DFT (r2SCAN) predicts that Sc substituting for Y in M'-YTaO4 (P2/c) (1 in 4) has a substitutional energy of 0.93 eV.
DFT-PBEsol predicts that Ni on the Pd site in cubic Er-Pd-Cu compound ErPdCu4 (F-43m) (substitution level 1/4) (remark: doubtful: the cells may be in different spin or electronic states, so their differences needn't come from the stated change) has a substitutional energy of 0.55 eV.
DFT (r2SCAN) predicts that Ag substituting for Cu (12-fold site) in Hf3Cu4Si2 (P-62m) (1 in 12) has a substitutional energy of 0.70 eV.
DFT-PBEsol gives Sn on the In site in hexagonal Mg-Pt-In-Al compound Mg4Pt2InAl (P-6m2) (substitution level 1/4) a substitutional energy of -0.32 eV.
hybrid DFT (HSE06) gives Ti on the Sc site in tetragonal Sc-Ni-Al compound Sc2NiAl8 (P4/mmm) (substitution level 1/8) a substitutional energy of 0.43 eV.
r2SCAN+D3(BJ)-ATM gives P on the O site (4-fold site) in rhombohedral La4Ti3O12 (lanthanum titanium oxide) (R-3) (substitution level 1/24) (remark: doubtful: it includes the strain energy of another functional's geometry) a substitutional energy of 6.96 eV.
DFT (LDA) predicts that Bi substituting for Sn in Zr5BSn3 (P63/mcm) (1 in 12) (remark: doubtful: it includes the strain energy of another functional's geometry) has a substitutional energy of 0.23 eV.
r2SCAN-L gives Ga substituting for Cd (site 4 of 5) in Cd7HgS7Se (Cm) (1 in 14) (remark: doubtful: it includes the strain energy of another functional's geometry) a substitutional energy of 0.79 eV.
HSE06+D3(BJ) gives I on the Se site (site 1 of 3) in trigonal ZrSn4S7Se3 (P3m1) (substitution level 1/9) (remark: doubtful: it includes the strain energy of another functional's geometry) a substitutional energy of 0.42 eV.
hybrid DFT (HSE06) gives Si substituting for Al in Ru3Al2B2 (Cmmm) (1 in 10) (remark: doubtful: the cell isn't fully relaxed) a substitutional energy of 0.53 eV.
DFT (r2SCAN) predicts that Sb on the Te site (site 5 of 5) in trigonal Sn4Ge2STe5 (P3m1) (substitution level 1/20) has a substitutional energy of 0.45 eV.
hybrid DFT (HSE06) predicts that H on the O site (4-fold site) in orthorhombic Zr3GeO8 (Fmm2) (substitution level 1/16) has a substitutional energy of 5.60 eV.
PET-OMAD-S (machine-learned potential) gives Pb on the In site (site 3 of 5) in tetragonal Sr-Sc-In compound Sr3ScIn12 (P4/mmm) (substitution level 1/24) a substitutional energy of -0.03 eV.
BLYP+D3 predicts that Zn on the Cd site (site 2 of 2) in monoclinic Ba2Cd2As3 (barium cadmium arsenide) (C2/m) (substitution level 1/12) (remark: doubtful: it includes the strain energy of another functional's geometry) has a substitutional energy of 0.11 eV.
r2SCAN+SOC predicts that Sc on the Ti site in cubic Ti-Ta-W-Al compound TiTaWAl (F-43m) (substitution level 1/8) has a substitutional energy of 0.35 eV.
r2SCAN+SOC predicts that Pb on the Sn site (site 2 of 2) in orthorhombic SnGeO4 (Pmmm) (substitution level 1/6) has a substitutional energy of 3.64 eV.